First-principles data

Within PBEsol (partly with r2SCAN force constants) + T-matrix and Boltzmann transport, H on P's site in zinc-blende AlP (F-43m) (neutral, H relaxed off the site, like an interstitial beside a vacancy, 1e20 defects/cm³) (remark: the same calculation in r2SCAN missed its lab check) is found to have a lattice thermal conductivity at 200 K of 43.1 W/(m K), a lattice thermal conductivity at 400 K of 25.5 W/(m K) and a lattice thermal conductivity at 600 K of 18.7 W/(m K).
Within r2SCAN+rVV10, the etch step HCl(g) → Cl (on 1 Ga) + H (on 1 N) (HCl splitting its H-Cl bond, starting over Ga and N) on clean GaN(10-10) surface (simulation cell of 0.99 nm²) (remark: not checked against measurements; no saddle was found) is found to have an activation barrier (from the start of the path) of 0.00 eV.
regular Si–O bond near the interface between amorphous SiO2 and amorphous HfO2 on top of it (1.3 Å into the amorphous SiO2 from interface 1, total charge 0, reaction: Si-O + a free H atom → Si• + H-O) was studied in r2SCAN meta-GGA (remark: one path at one site in one model; the bonds that change differ from those named; the path may cross electronic states; an end point may not be fully relaxed; more than one step, with one saddle converged; the path dips below its end; only H's modes are counted; not checked against measurements), where its zero-point correction to the forward barrier (with hydrogen) equals 0.040 eV, its zero-point correction to the forward barrier (with deuterium) equals 0.028 eV, its zero-point correction to the reverse barrier (with hydrogen) equals -0.207 eV, its zero-point correction to the reverse barrier (with deuterium) equals -0.146 eV, its zero-point correction to the reaction energy (with hydrogen) equals 0.246 eV and its zero-point correction to the reaction energy (with deuterium) equals 0.174 eV.
Within rev-vdW-DF2//r2SCAN+rVV10, HfBr4 adsorbed on 4H-SiC(0001) with monolayer OH termination of the top Si atoms (molecularly adsorbed at 1.02 per nm²) (remark: not checked against measurements; an idealized termination) is found to have an adsorption energy (negative if bound) of -0.55 eV.
TaBr3 adsorbed on the (10-12) facet of TaSi2 with Si as the terminating layer was studied in detailed balance with unit sticking on r2SCAN+rVV10//rev-vdW-DF2 (remark: the same calculation in rev-vdW-DF2 missed its lab check on binding energies; the surface itself rearranges), where its log10 of the desorption rate constant in s⁻¹ (200 °C) equals -30.5, its log10 of the desorption rate constant in s⁻¹ (300 °C) equals -21.9 and its log10 of the desorption rate constant in s⁻¹ (400 °C) equals -15.9.
Within RPBE, Co impurity at the Sigma 3 (111) symmetric tilt boundary about [1-10] in bcc Nb (A = 0.76 nm² per solute) (remark: only its sign in r2SCAN was checked against measurements; a lower structure of the clean boundary exists) is found to have a Rice-Wang change in the work of separation per solute atom (negative if embrittling) (solute left where the cleavage finds it) of 0.48 eV.
The reaction Si-H* + aniline → Si-NHPh* + H2 on H-terminated Si0.5Ge0.5(100)-(2×1) (one H per dimer atom) (A = 1.22 nm² per cell) was studied in r2SCAN+rVV10 (remark: one random arrangement of the alloy), where its H-H distance at the transition state (a bond that the reaction forms) equals 1.12 Å, its N-Si distance at the transition state (a bond that the reaction forms) equals 1.90 Å, its Si-H distance at the transition state (a bond that the reaction breaks) equals 1.87 Å, its N-H distance at the transition state (a bond that the reaction breaks) equals 1.24 Å and its lower bound on the transition state's imaginary frequency equals 1425 cm-1.
oxygen vacancy near the a-Al2O3/a-InGaZn4O7 interface (6.4 Å into the amorphous InGaZn4O7 from interface 1, total charge +2, reaction: H in the O vacancy + H on a nearby anion → the vacancy + H2) was studied in HSE06 hybrid DFT (remark: one path at one site in one model; not checked against measurements), where its forward barrier equals 1.22 eV.
Within LDA on r2SCAN+rVV10 geometries, a vacuum-separated HfO2 (001) slab containing 6 cation planes and constructed from the nonpolar orthorhombic structure (space group Pbcn) (2 adsorbed H2O per face per 28 Å² surface unit cell, indices based on a 4.9 × 5.7 × 5.2 Å unit cell) (remark: not checked against measurements) is found to have an energy relative to the bulk monoclinic (P21/c) phase and free H2O at 0 K of 6.7 meV per cation and an energy of the crystal that it was cut from relative to the bulk monoclinic (P21/c) phase of 184.9 meV per cation.
Within HSE06 (partly with r2SCAN force constants) + T-matrix and Boltzmann transport, Er on Si's site in diamond cubic Si (Fd-3m) (charge -1, Er relaxed off the site, no free-carrier scattering, 1e20 defects/cm³) (remark: the same calculation in r2SCAN missed its lab check on dopants that give free carriers; from a small supercell, whose images affect the defect strongly; rough, as an atom is too loosely held to be harmonic) is found to have a lattice thermal conductivity at 300 K (with only the defect's mass change) of 66.3 W/(m K) and a lattice thermal conductivity at 300 K (with only the defect's force-constant change) of 57.2 W/(m K).
Within r2SCAN meta-GGA, oxygen vacancy near the a-Al2O3/a-In3GaZn2O8 interface (0.4 Å from interface 1 on the amorphous In3GaZn2O8 side) (remark: one site in one model; shallow levels aren't counted; a lower structure may be missing) is found to have a stable charge across the gap of amorphous In3GaZn2O8 of 2 e.
atomic O on Cp-precovered Rh(211) (1.7 Cp/nm²) (in-plane cell area 1.78 nm²) was studied in optB88-vdW//rev-vdW-DF2 (remark: the same calculation in rev-vdW-DF2 missed its lab check on clean surfaces; the search may have missed a lower arrangement of the layer; the clean surface's cell may differ in width), where its change in adsorption energy from the clean surface (positive if weaker) equals -0.09 eV.
Ta2Se8I (I422) (r2SCAN structure) was studied in r2SCAN + Boltzmann transport with a constant mean free path (remark: not checked against measurements; without dispersion, so weakly bound layers or chains may lie too far apart), where its transverse orbital magnetoresistance Δρ/ρ (averaged over three axes, with field times mean free path at 100 T nm) equals 4.7 %, its transverse orbital magnetoresistance Δρ/ρ (averaged over three axes, with field times mean free path at 1000 T nm) equals 54 %, its longitudinal orbital magnetoresistance Δρ/ρ (averaged over three axes, with field times mean free path at 100 T nm) equals 4.4 % and its longitudinal orbital magnetoresistance Δρ/ρ (averaged over three axes, with field times mean free path at 1000 T nm) equals 62 %.
Within rev-vdW-DF2, CCHCHCHC(C)CHC on the (0001) surface of ruthenium precovered with 3.9 oxygen atoms per nm² (in-plane cell area 1.02 nm²) is found to have a shortest bond from adsorbate C to surface Ru of 1.97 Å and a longest C-C bond length within the adsorbate of 1.49 Å.
Ru in place of one Al atom in the top plane of the Al-terminated Al3Ta(110) surface was studied in RPBE on rescaled rev-vdW-DF2 geometries (remark: the same calculation in rev-vdW-DF2 missed its lab check on pure metals), where its substitution energy (Ru taken from solid Ru, Al returned to solid Al) equals 0.85 eV and its segregation energy (from the like site 5.3 Å deep, negative if this site is favored) equals 0.22 eV.
Cu-doped stepped Mo(321) (one dopant atom on the Mo site 0.7 Å below the surface) was studied in RPBE on rescaled rev-vdW-DF2 geometries (remark: the same calculation in rev-vdW-DF2 missed its lab check on pure metals), where its substitution energy (Cu taken from solid Cu, Mo returned to solid Mo) equals 0.23 eV and its segregation energy (from the like site 4.0 Å deep, negative if this site is favored) equals -0.84 eV.
Within r2SCAN with spin–orbit coupling + Boltzmann transport with a constant mean free path, LaIn3 (Pm-3m) (r2SCAN structure) (remark: the same calculation in r2SCAN missed its lab check; the mean Hall coefficient's sign depends on the scattering that is assumed) is found to have an ordinary weak-field Hall coefficient at 295 K (negative if electron-like) of 0.657 ×10⁻¹⁰ m³/C.
the gas-phase reaction SnMe3(NHiPr) → SnHMe3 + HN=CMe2 was studied in CCSD(T)//PBE0-D3(BJ) (remark: not checked against measurements), where its activation enthalpy at 298 K (one step) equals 237.2 kJ/mol.
Zn replacing Si in sinoite (Si2N2O) (total spin moment of 2 μB in the 0 charge state and 1 μB in the -1 charge state, with a metastable structure in the -1 charge state) was studied in DD-r2SCAN (remark: from an extrapolated curve; such barriers missed their lab check, and real ones can be far lower), where its classical capture barrier from the configuration-coordinate curves (hole capture at charge -1) equals 0.41 eV.
Ni replacing Zn in wurtzite ZnO (P63mc, hexagonal) (q = +1, 3 unpaired spins) was studied in DFT (PBEsol), where its on-site force constant of Ni (softest direction) equals 13.7 eV/Å², its on-site force constant of Ni (intermediate direction) equals 14.1 eV/Å² and its on-site force constant of Ni (stiffest direction) equals 14.1 eV/Å².
The removal of one surface atom as Al(g) on initially clean Al(100) after adsorption of 3.1 O atoms per nm² (surface area of 1.27 nm² per cell) was studied in rev-vdW-DF2//r2SCAN+rVV10 (remark: not checked against measurements; a rebuilt layer, which a real surface needn't reach; an upper bound), where its removal energy (at the easiest site found, with any ligands taken from the surface) equals 3.86 eV.
Tetrakis(dimethylamido)titanium adsorbed on a full inhibitor layer of butanethiol (bound by BuSH + OH* → C4H9S* + H2O; 2.7 per nm²) on amorphous TiO2 with 4.1 OH/nm² (1.46 nm² surface unit cell, gas-phase pressure of 10 Pa) was studied in transition-state theory on optB88-vdW//r2SCAN+rVV10 (remark: not checked against measurements; one patch of a glass that a learned potential made; with estimated vibrations), where its log10 of the equilibrium fractional coverage by the intact molecule, ignoring reactions (250 °C) equals -5.6.
Within CCSD(T)//ωB97X-D3(BJ), electron-impact production of I⁺ from gaseous ZrI with neutral Zr and 2 free electrons in the final state (remark: not checked against measurements; includes a large, rough spin-orbit shift; a ground state's spin is unsure; an atom's spin-orbit lowering may be too small) is found to have a thermochemical threshold energy at 0 K of 13.28 eV.
Within r2SCAN+rVV10, one triplet O2 molecule in densified SiO2 glass (at rest in the deepest energy well of a single cell, centered 2.57 Å from the closest atom of the undisturbed matrix, with a closest O–O contact of 2.79 Å) (remark: the glass is a bond-switching model; the search can miss sites where the gas takes an electron or reacts) is found to have a Bader charge of the molecule of -0.02 e, a share of the free molecule's spin that stays on it of 0.99, a bond length in the molecule of 1.223 Å, a largest displacement of an atom of the glass of 0.18 Å and a strain energy of the glass of 0.05 eV.
Within detailed balance with unit sticking on optB88-vdW//rev-vdW-DF2, C6H6* on N/Ti-terminated TiN(100) (remark: the same calculation in rev-vdW-DF2 missed its lab check on binding energies) is found to have a log10 of the desorption rate constant in s⁻¹ (200 °C) of 7.7, a log10 of the desorption rate constant in s⁻¹ (300 °C) of 8.9 and a log10 of the desorption rate constant in s⁻¹ (400 °C) of 9.8.
An H atom (neighbours Ga at 1.57 Å (which has 3 O); nearest O at 2.73 and 2.77 Å) at an O vacancy holding one H (charge +1; as H on metal; the missing O was bonded to 1 In, 1 Ga and 2 Zn; nearest metals Ga at 1.9 Å, Zn at 2.4 Å, Zn at 2.5 Å, In at 2.8 Å and Ga at 3.3 Å) in amorphous InGaZnO4 generated with a cooling rate of 270 K/ps was studied in HSE06 on r2SCAN geometries (remark: such values missed their lab check, which had only other elements; a learned potential made the glass), where its quadrupole coupling C_Q of ²H equals 0.078 MHz and its field-gradient asymmetry η equals 0.02.
the aqueous deprotonation reaction [Pd(OH)(H2O)3]⁺ → [Pd(OH)2(H2O)2] + H⁺ was studied in ωB97M-V/SMD//B3LYP-D4 with 12 explicit outer waters plus a DLPNO-CCSD(T) correction found without them (remark: the same calculation in ωB97M-V/SMD missed its lab check; the method's mean absolute error on like measurements is 1.9 log units), where its pKa at 25 °C equals 4.9.
Within optB86b-vdW, a bilayer of α-In2Se3-type Ga2Se3 (fourfold side down) midway between AbBcA BaAcB and AbBcA CbBaC stacking (sites lettered from the bottom, anions in capitals) (remark: not checked against measurements; rough, as the gap is nearly or fully closed) is found to have an electrostatic potential step (vacuum above minus below) of -2014.1 mV.
A Ga atom (bonded to 4 O; 3.84 Å from the defect) at an O vacancy (charge 0; the missing O was bonded to 3 Ga; nearest metals Ga at 1.5 Å, Ga at 1.7 Å, Ga at 2.0 Å, Ga at 2.8 Å and Ga at 3.1 Å) in Ga2O3 with an amorphous structure was studied in LAK on r2SCAN geometries (remark: such values missed their lab check; a learned potential made the glass), where its quadrupole coupling C_Q of ⁷¹Ga equals 3.1 MHz.
SiHMe3 adsorbed on bare CoSi2(111), ending in a Si-Co-Si trilayer (molecularly adsorbed at 0.91 per nm²) was studied in r2SCAN+rVV10 (remark: at best metastable, as a reacted form is lower in r2SCAN+rVV10), where its deformation energy of the surface equals 0.05 eV, its deformation energy of the adsorbate equals 0.14 eV, its interaction energy of the deformed adsorbate and surface equals -0.72 eV and its nonlocal dispersion term of the adsorption energy equals -0.33 eV.
MoO2 adsorbed on the silicon-terminated (112) face of tetragonal MoSi2 already covered with 12.1 oxygen atoms per square nanometer (in-plane cell area 1.24 nm²) was studied in rev-vdW-DF2 (remark: this method missed its lab check on clean surfaces; the surface itself rearranges; the layer rearranges into a higher form than its reference, and a lower one may exist; the layer has a lower arrangement that the search missed; may include a further rebuilding of the surface), where its adsorption energy (negative if bound) equals -4.42 eV and its change in adsorption energy from the clean surface (positive if weaker) equals 1.65 eV.
Within optB88-vdW//rev-vdW-DF2, the reaction Ta((CH3)3CN)(N(CH3)2)* → Ta(N(CH3)2)* + (CH3)3CN* on N-terminated ε-TaN(10-11) (remark: this method puts whole depositions too far uphill) is found to have a reaction energy (each species adsorbed separately) of 0.30 eV.